Computed values

Task: estimate the r²SCAN result for a Ga atom (bonded to 6 O; 2.40 Å from the defect) at interstitial H (charge +1; as a hydroxyl; nearest metals Ga at 2.4 Å, Ga at 2.4 Å, Ga at 2.4 Å, In at 2.8 Å and In at 2.9 Å) in amorphous In-Ga oxide (In:Ga = 2:1) (remark: not checked against measurements; a learned potential made the glass; without the cell's charged background, about 0.2 eV higher per unit of positive charge; with the core hole its sign may differ).
Answer: initial-state Ga 1s core-level binding energy shift relative to the Ga average in the defect-free film 0.17 eV and initial-state contribution to the Ga 1s binding energy shift, referenced to the same atom with no defect present 0.21 eV

Task: estimate the r²SCAN result for a Ga atom (bonded to 4 O; 2.79 Å from the defect) at an O vacancy holding one H (charge +1; as H on metal; the missing O was bonded to 1 In and 2 Ga; nearest metals Ga at 1.6 Å, In at 2.5 Å, Ga at 2.8 Å, Ga at 2.8 Å and In at 3.2 Å) in amorphous indium gallium zinc oxide with an atomic ratio of In:Ga:Zn = 2:3:1 (remark: not checked against measurements; a learned potential made the glass; includes a lasting rearrangement of the glass; without the cell's charged background, about 0.2 eV higher per unit of positive charge; with the core hole its sign may differ).
Answer: initial-state Ga 1s core-level binding energy shift relative to the Ga average in the defect-free film 0.10 eV and initial-state contribution to the Ga 1s binding energy shift, referenced to the same atom with no defect present -0.19 eV

Task: estimate the r²SCAN result for a Ga atom (neighbours O at 1.82, 1.93, 2.00 and 2.15 Å; H at 1.62 Å; nearest metal In at 2.92 Å; 1.62 Å from the defect) at an O vacancy holding one H (charge +1; as H on metal; the missing O was bonded to 2 In, 1 Ga and 1 Zn; nearest metals Ga at 1.8 Å, Zn at 2.1 Å, In at 2.2 Å, In at 2.5 Å and In at 3.4 Å) in amorphous indium gallium zinc oxide with an atomic ratio of In:Ga:Zn = 3:2:1 (remark: not checked against measurements; a learned potential made the glass; without the cell's charged background, about 0.2 eV higher per unit of positive charge; with the core hole its sign may differ).
Answer: initial-state Ga 1s core-level binding energy shift relative to the Ga average in the defect-free film 0.25 eV and initial-state contribution to the Ga 1s binding energy shift, referenced to the same atom with no defect present 0.14 eV

Task: estimate the r²SCAN result for a Ga atom (bonded to 4 O; 3.97 Å from the defect) at an O vacancy (charge +2; the missing O was bonded to 2 Ga; nearest metals Ga at 2.5 Å, Ga at 2.9 Å, Ga at 3.2 Å, Ga at 3.4 Å and Ga at 3.6 Å) in a-Ga2O3 (remark: not checked against measurements; a learned potential made the glass; includes a lasting rearrangement of the glass; without the cell's charged background, about 0.2 eV higher per unit of positive charge; with the core hole its sign may differ).
Answer: initial-state Ga 1s core-level binding energy shift relative to the Ga average in the defect-free film 0.02 eV and initial-state contribution to the Ga 1s binding energy shift, referenced to the same atom with no defect present -0.04 eV

Q: What does r²SCAN give for a Ga atom (bonded to 5 O; 2.69 Å from the defect) at an O vacancy holding two H (charge +2; as one H on metal and a hydroxyl; the missing O was bonded to 2 Ga; nearest metals Ga at 1.8 Å, Ga at 2.0 Å, Ga at 2.7 Å, In at 3.3 Å and In at 3.5 Å) in amorphous In-Ga oxide (In:Ga = 1:2) (remark: not checked against measurements; a learned potential made the glass; without the cell's charged background, about 0.2 eV higher per unit of positive charge; with the core hole its sign may differ)?
A: The initial-state Ga 1s core-level binding energy shift relative to the Ga average in the defect-free film is -0.04 eV and the initial-state contribution to the Ga 1s binding energy shift, referenced to the same atom with no defect present is 0.05 eV.

Task: estimate the r²SCAN result for a Ga atom (bonded to 5 O; 3.60 Å from the defect) at an O vacancy with one H 2.2 Å away (charge -1; as H on metal; the missing O was bonded to 3 Ga; the metals nearest to the vacant site are Ga at 1.5 Å, Ga at 1.6 Å, Ga at 2.2 Å, In at 3.2 Å and Ga at 3.4 Å) in indium gallium oxide (amorphous, 1 In per 5 Ga) (remark: not checked against measurements; a learned potential made the glass; metals trap two of the electrons, and in HSE06 such forms are almost never as stable as charge +1; without the cell's charged background, about 0.2 eV higher per unit of positive charge; with the core hole its sign may differ).
Answer: initial-state Ga 1s core-level binding energy shift relative to the Ga average in the defect-free film -0.60 eV and initial-state contribution to the Ga 1s binding energy shift, referenced to the same atom with no defect present -0.08 eV

Q: What does r²SCAN give for a Ga atom (bonded to 4 O; 2.83 Å from the defect) at interstitial H (charge -1; as H on metal; nearest metals Zn at 1.6 Å, Zn at 2.2 Å, Zn at 2.4 Å, Zn at 2.8 Å and Ga at 2.8 Å) in amorphous Ga-Zn oxide (Ga:Zn = 1:1) (remark: not checked against measurements; a learned potential made the glass; usually not the lowest form at this charge; includes a lasting rearrangement of the glass; without the cell's charged background, about 0.2 eV higher per unit of positive charge; with the core hole its sign may differ)?
A: The initial-state Ga 1s core-level binding energy shift relative to the Ga average in the defect-free film is -0.20 eV and the initial-state contribution to the Ga 1s binding energy shift, referenced to the same atom with no defect present is -0.03 eV.

Task: estimate the r²SCAN result for a Ga atom (bonded to 4 O; 3.53 Å from the defect) at an O vacancy holding one H (charge -1; as H on metal; the missing O was bonded to 3 In; nearest metals In at 1.7 Å, In at 1.8 Å, In at 2.2 Å, Zn at 3.1 Å and In at 3.2 Å) in amorphous InGaZnO4 (remark: not checked against measurements; a learned potential made the glass; it may ionize in a larger cell; metals trap two of the electrons, and in HSE06 such forms are almost never as stable as charge +1; without the cell's charged background, about 0.2 eV higher per unit of positive charge; with the core hole its sign may differ).
Answer: initial-state Ga 1s core-level binding energy shift relative to the Ga average in the defect-free film -0.13 eV and initial-state contribution to the Ga 1s binding energy shift, referenced to the same atom with no defect present -0.10 eV

Q: What does r²SCAN give for a Ga atom (bonded to 4 O; 2.67 Å from the defect) at an O vacancy with one H 2.6 Å away (charge -1; as H on metal; the missing O was bonded to 2 In and 1 Ga; the metals nearest to the vacant site are Ga at 1.6 Å, In at 1.9 Å, In at 2.0 Å, Ga at 3.6 Å and In at 3.7 Å) in amorphous In-Ga oxide (In:Ga = 1:1) (remark: not checked against measurements; a learned potential made the glass; metals trap two of the electrons, and in HSE06 such forms are almost never as stable as charge +1; without the cell's charged background, about 0.2 eV higher per unit of positive charge; with the core hole its sign may differ)?
A: The initial-state Ga 1s core-level binding energy shift relative to the Ga average in the defect-free film is -0.04 eV and the initial-state contribution to the Ga 1s binding energy shift, referenced to the same atom with no defect present is -0.15 eV.

Task: estimate the r²SCAN result for a Ga atom (bonded to 4 O and 1 H; to 4 O without the defect; 1.79 Å from the defect) at interstitial H (charge -1; as H on metal; nearest metals Zn at 1.6 Å, Ga at 1.8 Å, In at 3.1 Å, In at 3.3 Å and In at 3.3 Å) in amorphous In-Ga-Zn oxide (In:Ga:Zn = 3:1:1) (remark: not checked against measurements; a learned potential made the glass; usually not the lowest form at this charge; without the cell's charged background, about 0.2 eV higher per unit of positive charge; with the core hole its sign may differ).
Answer: initial-state Ga 1s core-level binding energy shift relative to the Ga average in the defect-free film 0.05 eV and initial-state contribution to the Ga 1s binding energy shift, referenced to the same atom with no defect present 0.08 eV

Q: What does r²SCAN give for a Ga atom (bonded to 4 O; 3.08 Å from the defect) at an O vacancy holding one H (charge -1; as H on metal; the missing O was bonded to 2 In and 1 Ga; nearest metals Ga at 2.0 Å, In at 2.4 Å, In at 2.4 Å, Zn at 3.1 Å and Ga at 3.1 Å) in amorphous In-Ga-Zn oxide (In:Ga:Zn = 2:1:3) (remark: not checked against measurements; a learned potential made the glass; it may ionize in a larger cell; metals trap two of the electrons, and in HSE06 such forms are almost never as stable as charge +1; includes a lasting rearrangement of the glass; without the cell's charged background, about 0.2 eV higher per unit of positive charge; with the core hole its sign may differ)?
A: The initial-state Ga 1s core-level binding energy shift relative to the Ga average in the defect-free film is -0.07 eV and the initial-state contribution to the Ga 1s binding energy shift, referenced to the same atom with no defect present is 0.07 eV.

Q: What does r²SCAN give for a Ga atom (bonded to 4 O; 3.52 Å from the defect) at an O vacancy (charge 0; the missing O was bonded to 3 Ga; nearest metals Ga at 1.5 Å, Ga at 1.5 Å, Ga at 2.4 Å, Ga at 2.9 Å and Ga at 3.3 Å) in amorphous Ga-Zn oxide (Ga:Zn = 5:1) (remark: not checked against measurements; a learned potential made the glass; with the core hole its sign may differ)?
A: The initial-state Ga 1s core-level binding energy shift relative to the Ga average in the defect-free film is -0.19 eV and the initial-state contribution to the Ga 1s binding energy shift, referenced to the same atom with no defect present is -0.23 eV.

Task: estimate the r²SCAN result for a Ga atom (bonded to 4 O; 3.69 Å from the defect) at an O vacancy holding two H (charge +2; as one H on metal and a hydroxyl; the missing O was bonded to 1 In, 1 Ga and 2 Zn; nearest metals Zn at 2.0 Å, Zn at 2.0 Å, In at 2.2 Å, Ga at 2.4 Å and Zn at 3.4 Å) in amorphous In-Ga-Zn oxide (In:Ga:Zn = 1:1:2) (remark: not checked against measurements; a learned potential made the glass; without the cell's charged background, about 0.2 eV higher per unit of positive charge; with the core hole its sign may differ).
Answer: initial-state Ga 1s core-level binding energy shift relative to the Ga average in the defect-free film 0.16 eV and initial-state contribution to the Ga 1s binding energy shift, referenced to the same atom with no defect present 0.12 eV

Q: What does r²SCAN give for a Ga atom (bonded to 4 O; 3.62 Å from the defect) at an O vacancy (charge 0; the missing O was bonded to 2 Ga and 1 Zn; nearest metals Ga at 1.6 Å, Zn at 1.8 Å, Ga at 2.3 Å, Ga at 2.5 Å and Zn at 3.4 Å) in gallium zinc oxide (amorphous, 2 Ga per 1 Zn) (remark: not checked against measurements; a learned potential made the glass; with the core hole its sign may differ)?
A: The initial-state Ga 1s core-level binding energy shift relative to the Ga average in the defect-free film is 0.17 eV and the initial-state contribution to the Ga 1s binding energy shift, referenced to the same atom with no defect present is 0.03 eV.

Q: What does r²SCAN give for a Ga atom (bonded to 4 O; 3.42 Å from the defect) at an O vacancy (charge +2; the missing O was bonded to 2 Ga and 1 Zn; nearest metals Ga at 1.8 Å, Zn at 1.9 Å, Ga at 2.7 Å, Ga at 2.7 Å and Ga at 3.4 Å) in amorphous indium gallium zinc oxide with an atomic ratio of In:Ga:Zn = 2:1:1 (remark: not checked against measurements; a learned potential made the glass; without the cell's charged background, about 0.2 eV higher per unit of positive charge; with the core hole its sign may differ)?
A: The initial-state Ga 1s core-level binding energy shift relative to the Ga average in the defect-free film is 0.30 eV and the initial-state contribution to the Ga 1s binding energy shift, referenced to the same atom with no defect present is 0.32 eV.

Q: What does r²SCAN give for a Ga atom (with a share of the trapped electrons; neighbours O at 1.85, 1.86 and 1.94 Å; nearest metal In at 2.70 Å; 1.84 Å from the defect) at an O vacancy holding one H (charge -1; as H on metal; the missing O was bonded to 2 In, 1 Ga and 1 Zn; nearest metals In at 1.7 Å, Ga at 1.8 Å, Zn at 2.3 Å, In at 2.5 Å and Zn at 3.8 Å) in amorphous In-Ga-Zn oxide (In:Ga:Zn = 4:1:1) (remark: not checked against measurements; a learned potential made the glass; metals trap two of the electrons, and in HSE06 such forms are almost never as stable as charge +1; without the cell's charged background, about 0.2 eV higher per unit of positive charge; with the core hole its sign may differ)?
A: The initial-state Ga 1s core-level binding energy shift relative to the Ga average in the defect-free film is 0.25 eV and the initial-state contribution to the Ga 1s binding energy shift, referenced to the same atom with no defect present is 0.21 eV.